{"formula": "Cu5S4", "sg": "I-42m", "case": "neutral Cu vacancy (site 2 of 3), 36-atom cell, Cu-rich", "xc": "r2SCAN meta-GGA", "remark": "doubtful: it includes the strain energy of another functional's geometry", "formation energy [eV]": 1.36}
{"formula": "akimotoite (MgSiO3)", "sg": "R-3", "experiment": "MgSiO3 (enstatite, Pbca): band gap = 8.8 eV (300 K, normal-incidence specular reflectance)", "xc": "HSE06 hybrid DFT", "calculated largest Eg near the Fermi energy [eV]": 8.185, "calculated energy gap between occupied and unoccupied states [eV]": 8.185}